Computed values

Within DFT-r2SCAN, Li$_2$MnOSe (P4$_2$/mmc, No. 131) is found to have a spin polarisation of the current along its most favourable direction of 0.0 %, a largest altermagnetic band splitting of 0.00 eV, an average AM spin splitting of 0.000 eV and an energy of the lowest non-altermagnetic order relative to the lowest altermagnetic order of -13.0 meV per magnetic atom.
Within DFT-PBE, HfTa$_2$O$_7$ (Ima2, No. 46) is found to have a magnetic moment per atom of 0.00 μB/atom.
Within DFT-HSE06, Ca$_3$Al$_2$P$_4$ (C2/c, No. 15) is found to have a calculated E$_{gap}$ of 1.92 eV.
Within DFT-r2SCAN, Li$_2$WSiO$_6$ (R3, No. 146) is found to have a cell volume per atom of 8.9 Å3/atom.
Ta$_5$Nb$_6$Re$_3$Os$_4$ (Cmmm, No. 65) was studied in DFT-r2SCAN, where its ρ$_{calc}$ equals 15.62 g/cm^3, its cohesive energy of the solid equals 7.76 eV/atom and its density of states at the Fermi level equals 0.37 per eV per atom.
Within DFT-r2SCAN, GdZrN$_2$ (R-3m, No. 166) is found to have a cell volume per atom of 13.4 Å3/atom.
Within DFT-r2SCAN, LaCeBi (I4/mmm, No. 139) is found to have a cell volume per atom of 33.2 Å3/atom.
Within DFT-r2SCAN, ytterbium tantalate (YbTaO$_4$) (C2/c, No. 15) is found to have a ρ$_{calc}$ of 9.74 g/cm^3, a formation energy with respect to competing phases of -55 meV/atom and a cohesive energy of the solid of 6.92 eV/atom.
KMg$_2$Fe$_3$S$_7$ (R3m, No. 160) was studied in r2SCAN, by a search for non-collinear orders, where its total magnetization from a noncollinear calculation equals 0.00 μB per formula unit.
CoPd$_3$Cl$_8$ (R-3m, No. 166) was studied in r2SCAN+U, where its cell volume per atom equals 22.9 Å3/atom.
Within DFT-PBEsol, CaCu4MgO8 (I-4) is found to have a calculated smallest valence-to-conduction band separation at the same k-point of 0.69 eV.
Within r2SCAN+rVV10, polytetrafluoroethylene (CF$_2$) (Pnma, No. 62) is found to have a ρ$_{calc}$ of 2.72 g/cm^3, a formation energy with respect to competing phases of 191 meV/atom and a cohesive energy of the solid of 4.67 eV/atom.
double perovskite Ca$_2$NiWO$_6$ was studied in DFT-PBE, where its calculated smallest valence-to-conduction band separation at the same k-point equals 1.48 eV.
MnCu6In (R-3m) was studied in DFT-r2SCAN, where its magnetic moment per atom equals 0.55 μB/atom.
Within DFT-r2SCAN, Ba$_2$Mg(BO$_3$)$_2$ (R-3m, No. 166) is found to have a magnetic moment per atom of 0.00 μB/atom.
Cs$_3$OCl (R-3, No. 148) (gap: HSE06) was studied in the Bethe-Salpeter equation (on r2SCAN's bands), where its E$_b$^BSE (lowest singlet exciton) equals 0.679 eV, its energy of the first bright exciton relative to the lowest singlet exciton equals 318 meV, its first bright exciton's total oscillator strength equals 0.20 per nm³, its first bright exciton's oscillator strength in its most strongly absorbed polarisation equals 0.3 per nm³ and its exciton singlet–triplet splitting equals 25.7 meV.
Within r2SCAN+U, Ba$_3$MnRu$_2$O$_9$ (P-3m1, No. 164) is found to have a magnetic moment per atom of 0.73 μB/atom.
Within r2SCAN+U, V4O7F (Cm) is found to have a ρ$_{calc}$ of 4.50 g/cm^3 and a formation energy with respect to competing phases of 7 meV/atom.
Within DFT-HSE06, Fe3UO6 (R-3) is found to have a calculated E$_{gap}$ of 0.87 eV.
LiMnSe$_2$ (R3m, No. 160) was studied in DFT-r2SCAN, where its ρ$_{calc}$ equals 3.83 g/cm^3, its formation energy with respect to competing phases equals 177 meV/atom, its cohesive energy of the solid equals 3.31 eV/atom and its density of states at the Fermi level equals 0.53 per eV per atom.
Within DFT-r2SCAN, Cs$_4$Cu$_2$O$_3$ (Cc, No. 9) is found to have a cell volume per atom of 28.1 Å3/atom.
Cs$_2$AgBSe$_4$ (Pc, No. 7) was studied in r2SCAN+rVV10, where its ρ$_{calc}$ equals 4.72 g/cm^3 and its cohesive energy of the solid equals 3.43 eV/atom.
Within r2SCAN+U, PbMnSi$_2$O$_6$ (C2/c, No. 15) is found to have a formation energy of -2.57 eV/atom.
Within DFT-PBE, lithium orthotitanate (Li$_4$TiO$_4$) (Cmcm, No. 63) is found to have a ρ$_{calc}$ of 2.53 g/cm^3, a formation energy with respect to competing phases of -23 meV/atom and a cohesive energy of the solid of 5.10 eV/atom.
Mg$_3$Cd$_3$Mn$_2$Te$_8$ (P2$_1$/m, No. 11) was studied in r2SCAN+rVV10, where its formation energy equals -0.69 eV/atom.
Within DFT-r2SCAN, Tc$_2$MnB$_3$ (Pnma, No. 62) is found to have a modulus of rigidity of 137 GPa and a modulus of elasticity of 356 GPa.
Within DFT-r2SCAN, ordered inverse spinel magnesium orthostannate (P4$_1$22, No. 91) (gap: G0W0, wavelength: 589, thickness: 500) is found to have a calculated Kane energy E$_P$ of the lowest direct interband transition of 0.17 eV.
Fr2KYCl6 (Fm-3m) was studied in r2SCAN0, where its calculated smallest valence-to-conduction band separation at the same k-point equals 7.41 eV, its ρ$_{calc}$ equals 3.70 g/cm^3 and its formation energy with respect to competing phases equals -27 meV/atom.
Ba$_2$As (I-42d, No. 122) was studied in r2SCAN+rVV10, where its magnetic moment per atom equals 0.00 μB/atom.
Within PBEsol+DMFT at 600 K, paramagnetic, LaCuO3 (Pm-3m) (double counting: following, kelvin: 600) is found to have an energy gap from paramagnetic DMFT of 0.0 eV, a DMFT mass enhancement of 1.3, a γ per formula unit (DMFT) of 3.3 mJ/(mol K²), a max. long-lived local moment m$_z$ (DMFT, PM phase) of 0.1 μB and a largest DMFT instantaneous local moment m$_{inst}$ along the spin quantisation axis of 0.94 μB.
Within DFT-r2SCAN, ScMgAl$_2$B$_2$C$_2$ (P3m1, No. 156) is found to have a ρ$_{calc}$ of 3.19 g/cm^3, a formation energy with respect to competing phases of 93 meV/atom, a cohesive energy of the solid of 5.43 eV/atom and a density of states at the Fermi level of 0.11 per eV per atom.
ScZr$_7$Co$_{16}$In$_8$ (R3m, No. 160) was studied in DFT-r2SCAN, where its cell volume per atom equals 15.7 Å3/atom.